Calculated properties

Ta<sub>4</sub>N<sub>5</sub> [I4/m], Os<sub>i</sub> / RPBE on r2SCAN geometries (remark: not checked against measurements) / solution energy of Os relative to bulk Os: 4.96 eV
amorphous oxide of In and Ga in the atomic ratio 1:2, O atom (bonded to 1 In and 2 Ga; 3.30 Å from the defect) at an O vacancy holding one H (charge +1; as H on metal; the missing O was bonded to 3 Ga; nearest metals Ga at 1.9 Å, Ga at 1.9 Å, Ga at 2.6 Å, In at 3.2 Å and Ga at 3.3 Å) / r²SCAN (remark: such values missed their lab check; a learned potential made the glass) / ¹⁷O quadrupole coupling C_Q (eQV_zz/h): 5.26 MHz / asymmetry parameter of the nuclear quadrupole interaction: 0.45
regular Hf atom (as a self-trapping site) near the interface of amorphous HfO2 on amorphous In3GaZn2O8, 2.4 Å into the amorphous HfO2 from interface 1, at a site bonded to 6 O / HSE (remark: one site in one model) / total spin magnetic moment (q = +2): 0.00 μB
monoclinic (P21/c) Hf0.5Zr0.5O2 with Eu on 12.5% of the cation sites and compensating vacancies on 3.12% of the O sites, stress-free, one quasi-random Hf14Zr14Eu4O62 cell / r2SCAN+rVV10 / density (ρ): 7.848 g/cm3 / effective phonon frequency of the polar modes: 333 cm^-1
amorphous In-Ga-Zn oxide (In:Ga:Zn = 1:1:2), O atom (of a hydroxyl; neighbours Zn at 2.09 Å (which has 4 O), In at 2.16 Å (6 O), In at 2.32 Å (5 O); H at 0.995 Å; 1.0 Å from the defect) at interstitial H (charge +1; as a hydroxyl; nearest metals Zn at 2.5 Å, Zn at 2.5 Å, In at 2.7 Å, In at 2.7 Å and In at 2.7 Å), 1 eV broadening, energy scale calibrated to ZnO's measured peak / LAK with a full core hole on r2SCAN geometries (remark: such values missed their lab check; a learned potential made the glass; includes a lasting rearrangement of the glass) / O K-edge XANES onset energy at σ = 0.25 Mb: 533.32 eV / O K-edge XAS intensity-weighted average energy (IWAE, 528–548 eV): 539.19 eV / X-ray energy at which the O K-edge absorption has its only peak: 538.5 eV
diamond-cubic Ge [Fd-3m], Sb on Ge's site next to Si on Ge's site, at the measured lattice, charge +1, atom: Si with 3 Ge at 2.40 Å and 1 Sb at 2.58 Å, part of the defect / PBEsol ΔSCF on r2SCAN geometries (remark: such values missed their lab check; one k-point can split like atoms by about 0.3 eV; the frozen core may make Si's shifts 10 to 20% too large) / Si 2p core-level binding energy shift relative to substitutional Si on the Ge site in charge state 0: 0.39 eV
aqueous cleavage of the Si-O bond of Si(CH3)2-O in the ring Si(CH3)2O(SiH2O) (a cluster model of a low-k organosilicate) by HF with H3O⁺, 3 further explicit waters, etchant at 1 mol/L, its parts already together, associative path / LC-ωPBE-D3(BJ)/SMD//B3LYP-D4 (remark: this method missed its lab check) / complexation free energy at 25 °C (reactant complex minus separated reactants): 27.8 kJ/mol / first transition-state free energy with respect to infinitely separated reactants (silicon–fluorine bond formation and hydrogen transfer, 25 °C): 41.0 kJ/mol / ΔG for forming the first intermediate, an adduct, from the separate reactants at 25 °C: 43.2 kJ/mol / free energy of intermediate 2 (an adduct) with respect to the isolated reactants at 25 °C: 28.1 kJ/mol / ΔG(TS3, Si–O cleavage) vs. separated reactants at 25 °C: 39.0 kJ/mol / ΔG(separated reactants → product complex) at 25 °C: -93.6 kJ/mol
amorphous Ga-Zn oxide (Ga:Zn = 5:1), Ga atom (bonded to 5 O; 2.95 Å from the defect) at interstitial H (charge -1; as a hydroxyl; nearest metals Ga at 2.5 Å, Zn at 2.6 Å, Ga at 2.7 Å, Zn at 2.8 Å and Ga at 3.0 Å) / HSE06 on r2SCAN geometries (remark: such values missed their lab check; a learned potential made the glass; metals trap two of the electrons) / ⁷¹Ga quadrupole coupling constant (C_Q): -23.0 MHz
polar o-HfO<sub>2</sub> with 6.25% of the cations replaced by Sn, (111) film at 0% biaxial strain, one quasi-random Hf30Sn2O64 cell, uniform polarization reversal through the tetragonal structure / r2SCAN+rVV10 (remark: this method missed its lab check; real films switch at far lower fields) / E<sub>c</sub>,int from the path's maximum slope, forward direction: 21.0 MV/cm / intrinsic E<sub>c</sub> from the steepest slope of the path (backward): 20.4 MV/cm
TiN/o-Hf<sub>0.5</sub>Zr<sub>0.5</sub>O<sub>2</sub>/TiN stack in short circuit ((001)-oriented Pca2_1 film, Ti-terminated (111) electrodes), 8 cation planes thick, ordered alloy, rock-salt TiN strained to fit the film, abrupt single-domain model, polarization counted from cubic fluorite, polarized from bottom to top, with one O vacancy between cation planes 5 and 6 from the bottom, on a site that is threefold in the bulk, one per 79 Å², neutral cell / RPBE on r2SCAN+rVV10 geometries (remark: not checked against measurements; the film became distorted at an interface) / uncorrected E<sub>vac</sub> relative to O<sub>2</sub> at 0 K: 5.70 eV
SiCl<sub>3</sub>N(C(CH<sub>3</sub>)(NCH<sub>3</sub>))(CH<sub>3</sub>) adsorbed on Co/Si-terminated CoSi<sub>2</sub>(110) / detailed balance with unit sticking on r2SCAN+rVV10//rev-vdW-DF2 (remark: the same calculation in rev-vdW-DF2 missed its lab check on binding energies; a lower, chelated state may have been missed) / log10 k<sub>des</sub> (s⁻¹) at 200 °C: 10.3 / log10 k<sub>des</sub> (s⁻¹) at 300 °C: 11.8 / log10 k<sub>des</sub> (s⁻¹) at 400 °C: 12.8
t-HfO<sub>2</sub> (001) slab in vacuum (P42/nmc, 6 cation layers), indexed on a 3.6 × 3.6 × 5.2 Å cell, at +3% biaxial strain, bare / r2SCAN+rVV10 (remark: not checked against measurements; it may have no barrier to the lower form; only metastable) / distance between cation planes 1 and 2, counting inward from the surface (average of top and bottom faces): 2.742 angstrom / distance between cation planes 2 and 3, counting inward from the surface (average of top and bottom faces): 2.537 angstrom / distance between cation planes 3 and 4, counting inward from the surface (average of top and bottom faces): 2.586 angstrom
α-cristobalite SiO<sub>2</sub> (101) with a trimethylsiloxy grafting density of 2.4 nm⁻² and a surface OH density of 2.4 nm⁻², F atom (bonded to Si of the surface) of reacted SF4 (split into CH3F3S (with CH3 from the slab, with no bond to the surface) and F (on Si)), coverage 0.61 per nm² / PBEsol ΔSCF on r2SCAN+rVV10 geometries (remark: its lab check passed, but had no case like this; one of several forms of this termination; other products may be lower) / binding energy E<sub>b</sub> of the fluorine 1s level with respect to the vacuum level of the surface without adsorbates (calibrated to one measured line): 691.01 eV
the aqueous reaction CH3C(O)OOH + Si(OH)(GeH3)2(SiH3) → CH3COOH + Si(OH)(GeH3)(SiH3)(OGeH3), undissociated molecules at 1 mol/L in pure water, no explicit solvent / ωB97M-V/SMD//B3LYP-D4 (remark: checked against only a few measurements) / free-energy change ΔG from reactants to products at 25 °C: -448.2 kJ/mol / electronic reaction energy ΔE: -453.3 kJ/mol
amorphous oxide of In and Zn in the atomic ratio 1:2, O atom (bonded to 1 In and 3 Zn; 3.42 Å from the defect) at an O vacancy (charge 0; the missing O was bonded to 2 In and 2 Zn; nearest metals Zn at 2.1 Å, Zn at 2.2 Å, In at 2.3 Å, In at 2.6 Å and Zn at 3.3 Å) / r²SCAN (remark: such values missed their lab check; a learned potential made the glass) / ¹⁷O quadrupole coupling C_Q (eQV_zz/h): 1.58 MHz / asymmetry parameter of the nuclear quadrupole interaction: 0.72
protonolysis reaction RuCl3F(g) + HF(g) → RuCl2F2(g) + HCl(g) / transition-state theory with Eckart tunneling on PW6B95-D3(BJ)//ωB97X-D3(BJ) (remark: the same calculation in ωB97M-V missed its lab check on rates; a ground state's spin is unsure; needs a change of spin, so may be far slower; another path, which needs no crossing of spins, may set the rate) / log10 of the rate constant in cm³ molecule⁻¹ s⁻¹ (100 °C, quintet path, high-pressure limit): -18.2 / log10 of the rate constant in cm³ molecule⁻¹ s⁻¹ (200 °C, quintet path, high-pressure limit): -17.0 / log10 of the rate constant in cm³ molecule⁻¹ s⁻¹ (300 °C, quintet path, high-pressure limit): -16.1 / log10 of the rate constant in cm³ molecule⁻¹ s⁻¹ (400 °C, quintet path, high-pressure limit): -15.6
amorphous oxide of In and Zn in the atomic ratio 1:5, 13 O atoms (those within 4 Å of the defect) at an O vacancy holding one H (charge +1; as H on metal; the missing O was bonded to 2 In and 2 Zn; nearest metals Zn at 2.0 Å, In at 2.2 Å, Zn at 2.3 Å, In at 2.4 Å and In at 2.8 Å) / r²SCAN (remark: not checked against measurements; a learned potential made the glass; without the cell's charged background, about 0.2 eV higher per unit of positive charge) / initial-state ⟨E<sub>B</sub>(defect) − E<sub>B</sub>(no defect)⟩ for the O 1s level of the same atoms: 0.20 eV
Σ5 (210)[001] symmetric tilt coincidence-site-lattice boundary in CsCl-type NiAl with Ti occupying the Ni site, substituting on the most compressed Ni site, one solute atom per 0.73 nm² / r²SCAN (remark: not checked against measurements) / E<sub>seg</sub> relative to a substitutional site in bulk NiAl (negative if bound): -0.87 eV
lone Mg ad-atom directly on GaN(10-10), with no layer in between / r2SCAN+rVV10 (remark: this method missed its lab check on metal adatoms; a lower site may have been missed; the adatom is metastable, as it's lower once it enters or rearranges the surface) / adsorption energy relative to the free atom (negative = bound): -1.844 eV
amorphous In-Ga-Zn oxide (In:Ga:Zn = 1:2:1), O atom (bonded to 2 Ga and 1 Zn; 2.90 Å from the defect) at an O vacancy holding one H (charge -1; as H on metal; the missing O was bonded to 1 In, 1 Ga and 1 Zn; nearest metals Zn at 1.7 Å, Ga at 1.9 Å, In at 2.6 Å, Ga at 3.0 Å and Ga at 3.4 Å) / HSE06 on r2SCAN geometries (remark: such values missed their lab check; a learned potential made the glass; it may ionize in a larger cell; metals trap two of the electrons, and in HSE06 such forms are almost never as stable as charge +1) / ¹⁷O quadrupole coupling C_Q (eQV_zz/h): 5.60 MHz
reactant-side complex (gas-phase ligand exchange, TiHI<sub>3</sub> + BH<sub>3</sub> → TiH<sub>2</sub>I<sub>2</sub> + BH<sub>2</sub>I), singlet / PBE0-D3(BJ)//ωB97X-D3(BJ) (remark: not checked against measurements) / enthalpy relative to the separated reactants at 298 K: -219.2 kJ/mol
saddle point for the gas-phase SiH<sub>2</sub>I<sub>2</sub> + In(CH<sub>3</sub>)<sub>3</sub> → SiHI<sub>2</sub>CH<sub>3</sub> + InH(CH<sub>3</sub>)<sub>2</sub> ligand-exchange reaction, singlet path / ωB97X-D3(BJ) / imaginary frequency magnitude: 119 cm^-1 / length of the additional Si-In bond between the two reactants: 2.82 angstrom / Mayer bond order (MBO) of the additional Si–In bond linking the reactants: 0.23 / Hirshfeld fragment charge (first reactant): -0.22 e
monoclinic Ga<sub>2</sub>O<sub>3</sub>, Li<sub>i</sub>-Be<sub>Ga</sub> complex, charge 0, at a 4-fold site of Ga, Cs symmetry, local vibrational mode: the highest of 2 / RPBE at r2SCAN's lattice (remark: its lab check passed, but had no case like this) / harmonic vibrational frequency: 993 cm^-1
amorphous oxide of Ga and Zn in the atomic ratio 1:2, metal with a share of the trapped electrons at an O vacancy (charge 0) / HSE06 on r2SCAN geometries (remark: such values missed their lab check; a learned potential made the glass; some sites include a lasting rearrangement of the glass) / gallium-71 quadrupolar coupling magnitude C_Q averaged across 27 sites where the atom is gallium: 20.8 MHz / lower end of the range of unsigned ⁷¹Ga quadrupole couplings C_Q at 27 such gallium sites: 5.7 MHz / ⁷¹Ga nuclear quadrupole coupling constant C_Q (largest absolute value, 27 sites with Ga in that position): 31.0 MHz / 1σ width of the distribution of ⁷¹Ga quadrupolar coupling magnitudes C_Q over 27 sites where that atom is gallium: 7.5 MHz / mean abs. C_Q(⁷¹Ga), 24 GaO_3 sites: 21.2 MHz / mean abs. C_Q(⁷¹Ga), 3 GaO_4 sites: 17.9 MHz
clean TiN(100) surface, ordered monolayer of the alcohol C4H10O (R-OH → RO* + ½ H2, R = butyl), 4.48 molecules per nm², 2 per cell / rev-vdW-DF2 (remark: not checked against measurements) / monolayer formation energy per molecule from the uncoated substrate and the vapor (negative values favorable): -1.54 eV / area-normalised energy of reaction between the uncoated substrate and the vapour (negative when exothermic): -6.9 eV/nm² / WF of the uncoated surface: 3.18 eV
pristine Ru(0001), band of the Ru-F stretch of F bonded to Ru and W (mixed with the Ru-W stretch of W bonded to four F and three Ru; one mode per cell) at the reacting site before the step WF4* → WF3* + F* (earlier: WF6 dissociates at its bond to F, then the fragment gives F to the face), 1.0 nm² cell / r2SCAN+rVV10 / ⟨d⟩ of the stretching bonds: 2.237 angstrom / longitudinal Cartesian force constant between the bonded atoms: 3.2 eV/Å² / share of the assigned vibration in the band: 64 %
isolated Mg_ad on Cl:Si(100)-(2×1) (one Si–Cl bond per dimer atom) / rev-vdW-DF2 (remark: the same calculation in r2SCAN+rVV10 missed its lab check on metal adatoms; the adatom is metastable, as it's lower once it enters or rearranges the surface) / adsorption energy relative to the free atom (negative = bound): -0.946 eV
F out-diffusion at the stepped Rh(211) surface, the most weakly bound atom of an adsorbed layer of 5.6 F atoms/nm² (4 per cell), with the others left on the surface, from its most stable site 2.15 to 4.3 Å deep to that up to 2.15 Å deep / r2SCAN+rVV10 on rescaled rev-vdW-DF2 geometries (remark: not checked against measurements; the slab may have a lower magnetic state; the saddle leads to a state with a displaced host atom; not the effective barrier, as the route passes a lower minimum that would trap the atom) / energy of the saddle point relative to the starting site, without zero-point energy: 0.27 eV
Mo_i in amorphous Ge<sub>2</sub>As<sub>3</sub>Se<sub>5</sub>, charge +2, Fermi level at mid-gap, mean over cells' lowest sites / PBEsol on r2SCAN geometries (remark: not checked against measurements; a learned potential made the glass; the guest binds to a flaw of the glass in some cells) / solution energy relative to bulk Mo: 1.43 eV / solution energy referenced to the isolated Mo atom: -5.69 eV
distorted cubic TaN(100) without adsorbates, C atom (bonded to 3 H and C; one of 2 alike) of intact adsorbed AlMe2(OiPr), coverage 0.65 per nm² / PBEsol ΔSCF on r2SCAN+rVV10 geometries (remark: not checked against measurements; the thin slab distorts; the surface is metastable, as it has a lower form; the slab is probably too thin, so it may be 0.4 eV off; the hole is probably overscreened in this small cell) / core-level C 1s binding-energy shift (relative to C bonded to 3 H and C in gaseous AlMe2(OiPr), after adding the adsorbate-free surface's work function): -1.09 eV
an O vacancy near the interface of HfO2 on Si(001), 1.1 Å into the amorphous HfO2 from interface 1, the upper (001) face of Si against HfO2, total charge 0, reaction: the O vacancy + H2 → 2 H on its cations / r2SCAN+rVV10 (remark: one path at one site in one model; the bonds that change differ from those named; not checked against measurements) / E<sub>FS</sub> − E(site⁰) − E(H<sub>2</sub>, gas): -0.17 eV
polar orthorhombic (Pca21) Hf0.5Zr0.5O2 with Al on 6.25% of the cation sites and W on 3.12% of the cation sites, stress-free, one quasi-random Zr15Hf14Al2WO64 cell, lowest unconstrained path found for polarization reversal in 32 formula units / HSE06 on r2SCAN+rVV10 geometries (remark: the saddle is unconfirmed) / calculated bandgap energy (at the transition state): 4.18 eV